Computed values

PBEsol ΔSCF on r2SCAN+rVV10 geometries run on Ru(0001) with one fcc-bound H atom per top-layer Ru atom, surface Ru atom (bonded to 3 H and 9 Ru, and to N of the adsorbate; 0.1 Å above the adsorbate-free surface's top heavy atom) beside intact adsorbed BuNH2, θ = 0.99 nm⁻² (remark: its lab check passed, but had no case like this) finished: Ru 3d5/2 binding energy (referenced to the Fermi level, calibrated to one measured line) = 279.96 eV, Ru 3d5/2 binding energy shift relative to the substrate peak = -0.03 eV